1. Mg2Ir3Zn6 (C2/m), neutral Ir vacancy (next to 1 Ir, 3 Mg and 8 Zn), 33-atom cell: DFT-PBEsol electronic DOS in a window of about ±0.4 eV centered on the Fermi energy 0.375 states/eV per atom
2. triclinic CsLaTeS (No. 1): DFT-HSE06 mean separation ⟨d⟩ between tellurium and its 3 closest neighbors 3.260 Å